First-principles data

| Crystal | Symmetry | System | Functional | Remark | Result |
|---|---|---|---|---|---|
| B1 Mg3 N3 | P6<sub>3</sub>/mmc | (11-20) plane strained biaxially by -0.5% | HSE06 hybrid DFT | - | strain along the (11-20) plane normal 0.447 % |
| Ga2Al2As3Sb | R3m | - | GFN1-xTB (tight binding) | - | volume per atom 23.9 Å3/atom |
| calcium rhenium fluoride (CaReF<sub>6</sub>) | R-3m | keeping the SrReF<sub>6</sub> lattice | DFT (PBEsol) | - | net magnetic moment μ 0.38 μ_B/atom |
| As1 Ga2 In1 P2 | Cm | - | DFT-LDA | - | calculated VBM–CBM gap 0.65 eV |
| zirconium gold boride (Zr<sub>2</sub>AuB<sub>2</sub>) | Cmmm | - | DFT (PBEsol) | - | room-temperature resistivity 23.4 micro-ohm cm |
| La-Cu-Bi compound LaCuBi<sub>2</sub> | P4/nmm | - | vdW-DF-cx | doubtful: it includes the strain energy of another functional's geometry | formation enthalpy -0.59 eV atom⁻¹ |
| K3AgBr2 | I4/mmm | - | DFT (PBEsol) | without LO-TO splitting | highest optical phonon frequency at Γ 116 cm⁻¹ |
| Ca-Rh-Ga compound CaRhGa<sub>3</sub> | I4mm | - | PET-OMAD-S (machine-learned potential) | - | bulk modulus 72 GPa |
| barium strontium bromide (Ba<sub>2</sub>SrBr<sub>6</sub>) | P-62m | - | r2SCAN meta-GGA | - | formation enthalpy -2.63 eV atom⁻¹ |
| K-Li-Mg-Bi compound KLiMg<sub>2</sub>Bi<sub>2</sub> | P4mm | - | DFT (PBEsol) | - | bulk modulus 18 GPa |
| Sc-Au-In compound Sc<sub>4</sub>Au<sub>3</sub>In | R-3m | (10-10) plane strained biaxially by -1% | HSE06 hybrid DFT | - | calculated VBM–CBM gap 0.00 eV |
| Ga2B2NAs3 | Cm | - | PET-OMAD-S (machine-learned potential) | - | formation enthalpy 0.10 eV atom⁻¹ |